Crystal; System; Theory; Calculated band gap [eV]
HfO2; (001) film, ≈13-Å-thick layer; HSE06@PBE; 5.4